DFT results

Q: What does GGA-PBEsol give for Pd2AuTl (P42/mmc) (at 2 GPa)?
A: The average volume per atom is 17 Å3/atom.

Task: estimate the MACE-MPA-0 (machine-learned potential) result for FeHg₂Al₃Ga₃ intermetallic (P6̄2m).
Answer: average volume per atom 17 Å3/atom

Q: What does r²SCAN give for Mg₄GaSn₅ intermetallic (P4/mmm) (+2% [110] uniaxial strain)?
A: The average volume per atom is 23 Å3/atom.

Task: estimate the r2SCAN+D3(BJ) result for NbPt₂S₄Se₂ (C2/m) (at 4.5 GPa).
Answer: average volume per atom 19 Å3/atom